brookite TiO2 with 2 Sn for Ti in 8 formula units, one quasi-random cell, stress-free, space group Pc by HSE06 on r2SCAN+rVV10 geometries (remark: not checked against measurements; the brookite cell's phonons weren't tested) -> computed band gap 4.24 eV